{"compound": "oxygen adsorbed on Th(111) strained by -3%", "method": "the mean of r²SCAN and BEEF-vdW", "Ead of O at 1/4 ML coverage [eV]": -5.23, "O adsorption energy (θ = 1/4 → 1/2 ML) [eV]": -5.18, "change in work function at a coverage of 1/4 monolayer [eV]": -0.00028, "wavenumber of the perpendicular mode of adsorbed O at 1/4 ML [cm^-1]": 337, "energy of surface–subsurface layer interchange in the presence of chemisorbed O [eV per atom]": 0.00}
{"compound": "a Σ11(113) grain boundary in Co with B in hole 1", "method": "r²SCAN", "segregation energy normalised per defect [eV]": -1.61, "specific grain-boundary energy [J/m²]": -1.97, "excess free volume [Å]": 0.280, "RA product [fΩ m²]": 0.5834}